First-principles data

the aqueous oxidation of the Ge-Si bond of GeH2(SiH3)-SiH3 (a cluster model of SiGe) by H2O2 with F⁻, 3 further explicit waters, etchant at 1 mol/L, its parts already together, an alternative to the lowest path found, multistep oxidation by ωB97M-V/SMD//B3LYP-D4 (remark: this method missed its lab check; ωB97M-V's barriers for Ge and SiGe are far above those from measured etch rates) -> Gibbs energy barrier at 25 °C (largest rise from the reactants or any minimum reached first) 101.8 kJ/mol
Cu<sub>2</sub>O(100) with 5.6 bridging OH/nm² (model of native copper oxide), HfCl4 adsorbed on a full inhibitor layer of 3-hexyne (bound by hexyne + H* → C6H11*; 2.8 per nm²), less one molecule per cell,, 1.43 nm² cell, gas at 10 Pa by transition-state theory on HSE06-D3(BJ)//r²SCAN+rVV10 (remark: not checked against measurements; with estimated vibrations) -> log10 of the equilibrium fractional coverage by the intact molecule, ignoring reactions (250 °C) -1.4
InGaZnO<sub>4</sub> (amorphous, quench rate = 270 K/ps), O atom (bonded to 2 In and 2 Zn at 1.99 to 2.09 Å), defect-free, quenched sample 3 by HSE06 on r²SCAN geometries (remark: such values missed their lab check; a learned potential made the glass) -> quadrupole coupling C_Q of ¹⁷O -2.58 MHz
amorphous In-Ga-Zn-O (In:Ga:Zn = 1:1:2), O atom (of a hydroxyl; neighbours Ga at 1.87 Å (which has 4 O), Zn at 1.93 Å (4 O); H at 1.012 Å; 1.01 Å from the defect) at interstitial H (charge +1; as a hydroxyl; nearest metals Zn at 2.3 Å, Ga at 2.4 Å, Ga at 2.7 Å, Zn at 2.9 Å and Zn at 3.1 Å) by r²SCAN with a full core hole (remark: such values missed their lab check; a learned potential made the glass; includes a lasting rearrangement of the glass) -> shift of the onset of the O K-edge absorption (relative to the same atom without the defect) 1.64 eV, shift of the centroid of the O K-edge absorption (relative to the same atom without the defect) 1.18 eV